[r²SCAN] amorphous In-Ga-Zn-O (In:Ga:Zn = 2:3:1), In atom (with a share of the trapped electrons; neighbours O at 2.18, 2.19, 2.23 and 2.24 Å; nearest metal Ga at 2.69 Å; 3.87 Å from the defect) at an O vacancy holding one H (charge -1; as H on metal; the missing O was bonded to 1 In, 1 Ga and 2 Zn; nearest metals Zn at 1.8 Å, Zn at 1.9 Å, Ga at 2.1 Å, In at 2.4 Å and In at 3.4 Å) (remark: a learned potential made the glass; metals trap two of the electrons, and in HSE06 such forms are almost never as stable as charge +1): increase in s-electron count within the atomic sphere relative to the same atom without the defect = 0.08
[r²SCAN] amorphous In-Ga-Zn-O (In:Ga:Zn = 5:1:6), Zn atom (with a share of the trapped electrons; neighbours O at 1.97, 1.98 and 2.06 Å; nearest metal In at 2.60 Å; 1.74 Å from the defect) at an O vacancy (charge 0; the missing O was bonded to 1 In and 2 Zn; nearest metals In at 1.3 Å, Zn at 1.7 Å, Zn at 2.7 Å, Zn at 2.8 Å and Zn at 3.2 Å) (remark: a learned potential made the glass; includes a lasting rearrangement of the glass): increase in s-electron count within the atomic sphere relative to the same atom without the defect = 0.05
[r²SCAN] amorphous In-Ga-Zn oxide (In:Ga:Zn = 1:4:1), Ga atom (with a share of the trapped electrons; neighbours O at 1.92, 1.96 and 1.98 Å; nearest metal In at 2.78 Å; 1.61 Å from the defect) at an O vacancy (charge 0; the missing O was bonded to 3 In and 1 Ga; nearest metals Ga at 1.6 Å, In at 1.8 Å, In at 2.6 Å, In at 2.7 Å and Ga at 3.2 Å) (remark: a learned potential made the glass): increase in s-electron count within the atomic sphere relative to the same atom without the defect = 0.10
[r²SCAN] a-In-Ga-O (cation ratio In:Ga = 1:5), In atom (with a share of the trapped electrons; neighbours O at 2.11, 2.13, 2.18, 2.42 and 2.43 Å; nearest metal Ga at 2.63 Å; 3.1 Å from the defect) at interstitial H (charge -1; as a hydroxyl; nearest metals Ga at 2.5 Å, Ga at 2.5 Å, Ga at 2.6 Å, Ga at 2.6 Å and Ga at 2.9 Å) (remark: a learned potential made the glass; metals trap two of the electrons, and in HSE06 such forms are almost never as stable as charge +1; includes a lasting rearrangement of the glass): increase in s-electron count within the atomic sphere relative to the same atom without the defect = 0.07
[r²SCAN] a-In-Ga-O (cation ratio In:Ga = 1:1), In atom (with a share of the trapped electrons; neighbours O at 2.07, 2.14, 2.15 and 2.61 Å; nearest metal Ga at 2.65 Å; 1.69 Å from the defect) at an O vacancy with one H 3.2 Å away (charge -1; as H on metal; the missing O was bonded to 1 In and 2 Ga; the metals nearest to the vacant site are In at 1.7 Å, Ga at 1.7 Å, Ga at 2.2 Å, Ga at 2.6 Å and Ga at 3.5 Å) (remark: a learned potential made the glass; metals trap two of the electrons, and in HSE06 such forms are almost never as stable as charge +1; includes a lasting rearrangement of the glass): increase in s-electron count within the atomic sphere relative to the same atom without the defect = 0.08
[r²SCAN] amorphous In-Ga-Zn oxide (In:Ga:Zn = 3:1:2), In atom (with a share of the trapped electrons; neighbours O at 2.16, 2.21, 2.25 and 2.43 Å; nearest metal Ga at 2.73 Å; 2.66 Å from the defect) at interstitial H (charge -1; as a hydroxyl; nearest metals Ga at 2.6 Å, In at 2.7 Å, In at 2.7 Å, Zn at 2.8 Å and Zn at 2.8 Å) (remark: a learned potential made the glass; metals trap two of the electrons, and in HSE06 such forms are almost never as stable as charge +1; includes a lasting rearrangement of the glass): increase in s-electron count within the atomic sphere relative to the same atom without the defect = 0.09
[r²SCAN] a-In-Ga-O (cation ratio In:Ga = 2:1), In atom (with a share of the trapped electrons; neighbours O at 2.09, 2.14, 2.22 and 2.40 Å; nearest metal In at 2.76 Å; 2.55 Å from the defect) at interstitial H (charge -1; as a hydroxyl; nearest metals Ga at 2.5 Å, In at 2.5 Å, In at 2.9 Å, In at 2.9 Å and Ga at 2.9 Å) (remark: a learned potential made the glass; metals trap two of the electrons, and in HSE06 such forms are almost never as stable as charge +1; includes a lasting rearrangement of the glass): increase in s-electron count within the atomic sphere relative to the same atom without the defect = 0.10
[r²SCAN] amorphous In-Ga-Zn oxide (In:Ga:Zn = 1:3:6), Zn atom (with a share of the trapped electrons; neighbours O at 1.95, 2.01 and 2.04 Å; nearest metal In at 2.60 Å; 4.8 Å from the defect) at interstitial H (charge -1; as a hydroxyl; nearest metals Ga at 2.5 Å, Zn at 2.7 Å, Ga at 2.8 Å, Zn at 2.9 Å and In at 2.9 Å) (remark: a learned potential made the glass; metals trap two of the electrons, and in HSE06 such forms are almost never as stable as charge +1; includes a lasting rearrangement of the glass): increase in s-electron count within the atomic sphere relative to the same atom without the defect = 0.06